Within LAK on r2SCAN geometries, a Ga atom (neighbours O at 1.82, 1.84 and 1.90 Å; nearest metal In at 3.11 Å; 1.85 Å from the defect) with the most spin in its sphere at an O vacancy (charge +1; the missing O was bonded to 2 In and 1 Ga; nearest metals Ga at 1.9 Å, In at 2.1 Å, In at 3.0 Å, Ga at 3.7 Å and Ga at 3.7 Å) in InGaZnO4 in the amorphous phase (remark: a learned potential made the glass; it may ionize in a larger cell; this form is never the stable one in HSE06) is found to have a N_s↑ − N_s↓ in the atom's PAW sphere of 0.104 electrons, a l = 1 projected spin population in the atom's PAW augmentation sphere of 0.084 electrons and an on-site d spin population (PAW sphere) of 0.005 electrons.